First-principles data

tetragonal InBi (P4/nmm) / HSEsol / N(E) within ~0.4 eV of E$_F$ 0.256 states/eV per atom
HfZrTaNbGe2 (C2/c) / r²SCAN / N(E) within ~0.4 eV of E$_F$ 0.465 states/eV per atom / largest normal-mode wavenumber at the simulation cell's Brillouin-zone center 276.3 cm⁻¹ / formation energy referenced to the Immm phases of Zr$_2$TaNbGe$_2$ and Hf$_2$TaNbGe$_2$ 1.010 meV/atom
TaPd2 (C2/m) / GGA-PBEsol / N(E) within ~0.4 eV of E$_F$ 0.588 states/eV per atom
monoclinic ordered ZrTe$_2$Se$_{0.5}$S$_{0.5}$ (Pm) / HSE06+D3(BJ) (remark: doubtful: the cells may differ in a second way, such as a distortion that only some of them made, so their differences needn't come from the stated change) / N(E) within ~0.4 eV of E$_F$ 0.129 states/eV per atom / formation energy referenced to the P21/m phases of ZrTe$_2$S and ZrTe$_2$Se 0.480 meV/atom